{"compound": "single F atom inserted into amorphous Al60Ti40", "system": "ensemble average over cells, strongest binding site half occupied when equilibrated with ideal F2 gas", "method": "DFT-r2SCAN", "remark": "not checked against measurements; a learned potential made the glass", "log10 of the gas pressure in bar (25 °C)": -117.5, "log10 of the gas pressure in bar (100 °C)": -92.1, "log10 of the gas pressure in bar (400 °C)": -47.2}
{"compound": "single O atom inserted into amorphous W2N", "system": "averaged over supercells, half-occupancy condition for the most stable site with an ideal triplet O2 gas", "method": "DFT-r2SCAN", "remark": "not checked against measurements; a site's energy may be too low, if the glass itself settled; a cell of the glass isn't fully settled; a most stable site has a host atom moved to another place, and a lower one may have been missed; the glass itself settled at a site, which makes this unsure; a learned potential made the glass", "log10 of the gas pressure in bar (25 °C)": -107.2, "log10 of the gas pressure in bar (100 °C)": -83.8, "log10 of the gas pressure in bar (400 °C)": -42.4}